Ti3BBi [Cmcm] by r2SCAN meta-GGA -> cell volume per atom 16.7 Å³ per atom
Al<sub>3</sub>PdZr<sub>3</sub>Si<sub>2</sub> [#189] by r2SCAN meta-GGA -> cell volume per atom 17.0 Å³ per atom
InBaAs [#62] by r²SCAN+rVV10 -> cell volume per atom 31.6 Å³ per atom
Al<sub>2</sub>NiO<sub>4</sub> [#74] by r²SCAN+U -> cell volume per atom 9.3 Å³ per atom
Ga<sub>3</sub>Rh<sub>2</sub>Sr<sub>2</sub> [#12] by r2SCAN meta-GGA -> cell volume per atom 21.3 Å³ per atom
Ga<sub>3</sub>Cr<sub>4</sub>V<sub>2</sub>C<sub>3</sub> [#15] by r2SCAN meta-GGA -> cell volume per atom 11.5 Å³ per atom
SrNiGe2 [R-3m] by r2SCAN meta-GGA -> cell volume per atom 20.2 Å³ per atom
Ba2Sr3In6 [P-6m2] by r2SCAN meta-GGA -> cell volume per atom 34.6 Å³ per atom
TaAg<sub>3</sub>Se<sub>4</sub> [#215] by r²SCAN+rVV10 -> cell volume per atom 29.1 Å³ per atom
C12H10Cl2NNaO5 [P-1] by r²SCAN+rVV10 -> cell volume per atom 10.4 Å³ per atom
NbZrGe [#139] by r2SCAN meta-GGA -> cell volume per atom 18.6 Å³ per atom
Ni<sub>2</sub>Y<sub>5</sub>As [#140] by r2SCAN meta-GGA -> cell volume per atom 23.0 Å³ per atom
Ag3Sc3AlSe8 [R-3m] by r2SCAN meta-GGA -> cell volume per atom 22.6 Å³ per atom
SnCu<sub>3</sub>Se<sub>3</sub>S [#8] by r2SCAN meta-GGA -> cell volume per atom 21.5 Å³ per atom
Ga<sub>2</sub>RhSc<sub>3</sub> [#123] by r2SCAN meta-GGA -> cell volume per atom 17.9 Å³ per atom
HfRbCsCl<sub>6</sub> [#163] by r²SCAN+rVV10 -> cell volume per atom 35.3 Å³ per atom
YLa<sub>2</sub>Na<sub>3</sub>S<sub>6</sub> [#12] by r2SCAN meta-GGA -> cell volume per atom 24.6 Å³ per atom
NiTi<sub>10</sub>Sb<sub>5</sub> [#97] by r2SCAN meta-GGA -> cell volume per atom 17.8 Å³ per atom
RbMo3Te3 [P63/m] by r²SCAN+rVV10 -> cell volume per atom 27.6 Å³ per atom
Sm2O2(CO3) [Cmcm] by r2SCAN meta-GGA -> cell volume per atom 13.0 Å³ per atom
Hf<sub>2</sub>S [#164] by r2SCAN meta-GGA -> cell volume per atom 19.3 Å³ per atom
Mg5In2Sn2 [C2/m] by r2SCAN meta-GGA -> cell volume per atom 24.1 Å³ per atom
Rb6HBr3Cl2 [C2/m] by r²SCAN+rVV10 -> cell volume per atom 36.3 Å³ per atom
Ga<sub>2</sub>In<sub>2</sub>PdMg<sub>5</sub> [#127] by r2SCAN meta-GGA -> cell volume per atom 20.7 Å³ per atom